DFT results

Compound, Space group, Method, Result
FeCuBr₄, "I4̄, #82", r2SCAN+U+rVV10 shifted to the HSE06 gap, refractive index at 589 nm (across c) 3.00; refractive index at 589 nm (along c) 3.59
SeF, P1, r2SCAN+rVV10 shifted to the HSE06 gap, refractive index at 589 nm (at 28° from c) 2.07; refractive index at 589 nm (at 23° from b) 2.30; refractive index at 589 nm (nearly perpendicular to the bc plane) 2.73
Mg₃SeO₆, "R3̄, #148", r2SCAN shifted to the HSE06 gap, refractive index at 589 nm (across c) 1.79; refractive index at 589 nm (along c) 1.78
KCrTeO6, P312, r2SCAN shifted to the HSE06 gap, refractive index at 589 nm (across c) 2.21; refractive index at 589 nm (along c) 1.97
SrOsCl6, R-3m, r2SCAN+rVV10 shifted to the HSE06 gap, refractive index at 589 nm (across c) 2.27; refractive index at 589 nm (along c) 2.31
AuKCl₂, "R3̄m, #166", r2SCAN+rVV10 shifted to the HSE06 gap, refractive index at 589 nm (across c) 1.79; refractive index at 589 nm (along c) 2.03
SmNdBr₃, "C2/m, #12", r2SCAN+rVV10 shifted to the HSE06 gap, refractive index at 589 nm (at 57° from a) 2.39; refractive index at 589 nm (at 29° from c) 2.37; refractive index at 589 nm (along b) 3.78
RbAlVF6, Imma, r2SCAN+U shifted to the HSE06 gap, refractive index at 589 nm (along a) 1.44; refractive index at 589 nm (along b) 1.45; refractive index at 589 nm (along c) 1.44
ThCaLi₂Cl₈, "P1̄, #2", r2SCAN+rVV10 shifted to the HSE06 gap, refractive index at 589 nm (at 35° from b) 1.69; refractive index at 589 nm (at 11° from c) 1.73; refractive index at 589 nm (at 35° from a) 1.73
Ta₃Pr₂O₈Se₂, "Pnnm, #58", r2SCAN shifted to the HSE06 gap, refractive index at 589 nm (along a) 2.40; refractive index at 589 nm (along b) 2.49; refractive index at 589 nm (along c) 2.78
C6H18N2O6P2, P21/c, r2SCAN+rVV10 shifted to the HSE06 gap, refractive index at 589 nm (at 10° from a) 1.59; refractive index at 589 nm (along b) 1.60; refractive index at 589 nm (nearly perpendicular to the ab plane) 1.61
GaNi₂AgF₈, "Cmmm, #65", r2SCAN+U shifted to the HSE06 gap, refractive index at 589 nm (along a) 1.56; refractive index at 589 nm (along b) 1.57; refractive index at 589 nm (along c) 1.59
Bi24O33(AsO4)2, P222, r2SCAN shifted to the HSE06 gap with spin–orbit coupling, refractive index at 589 nm (along a) 2.48; refractive index at 589 nm (along b) 2.53; refractive index at 589 nm (along c) 2.45
ZrSrTeO₆, "P3̄1c, #163", r2SCAN shifted to the HSE06 gap, refractive index at 589 nm (across c) 1.89; refractive index at 589 nm (along c) 1.78
RhGaF₆, "C2/m, #12", r2SCAN+rVV10 shifted to the HSE06 gap, refractive index at 589 nm (along b) 1.60; refractive index at 589 nm (at 38° from c) 1.67; refractive index at 589 nm (at 52° from a) 1.73
LuSeCl, "Pmmn, #59", r2SCAN+rVV10 shifted to the HSE06 gap, refractive index at 589 nm (along a) 2.28; refractive index at 589 nm (along b) 2.47; refractive index at 589 nm (along c) 2.16